V (bcc)/Ir (fcc) heterojunction with (110)/(111) interface planes, listed bottom to top, 15:14 surface-cell match, strain ≤ 1.8%, close-packed rows parallel / r2SCAN + Landauer transport (remark: this method missed its lab check; an idealized interface; may not be converged; its magnetic state is unsure) / 1 − T̄ for electrons incident from the lower V (T̄ = mean transmission probability) 60.7 % / mean probability of electron backscattering into the upper Ir for incidence from that side 70.2 %